Task: estimate the HSE06 result for CsRb4CuSb2 (space group R-3m).
Answer: enthalpy of formation -0.41 eV atom⁻¹

Task: estimate the PBEsol result for the (010) surface plane of InGaTe₃ (space group Cc, no. 9) (6.4 Å thin film).
Answer: surface energy 0.28 J m⁻²

Q: What does PET-OMAD-S+D3(BJ) (machine-learned potential) give for Rb₂NaIrBr₆ (space group P-3m1, no. 164) (remark: without LO-TO splitting)?
A: The ω_max(Γ) is 253 1/cm.

Task: estimate the r2SCAN result for the (10-10) surface of TaWCo4 (space group P-3m1) (4.0 Å film).
Answer: magnetic moment 0.89 μB per atom

Task: estimate the r2SCAN result for a (11-20) film of Zr4GeC2As (about 8 Å thick, with Hf for the outermost Zr).
Answer: DOS within ~0.2 eV of EF 0.368 states/eV per atom

Q: What does r2SCAN+rVV10+SOC give for substitutional Ge on the Se site (site 2 of 2) in NbSe₂ (niobium diselenide) (space group P6₃/mmc, no. 194) (1 of 32 replaced)?
A: The DOS within ~0.4 eV of EF is 0.592 states/eV per atom.

Task: estimate the MGGAC result for NbMo8 (space group I4/mmm).
Answer: DOS within ~0.2 eV of EF 0.509 states/eV per atom

Task: estimate the r2SCAN result for the (110) surface plane of C54 titanium disilicide (space group Fddd, no. 70) (4.1 Å thin film).
Answer: DOS within ~0.2 eV of EF 0.400 states/eV per atom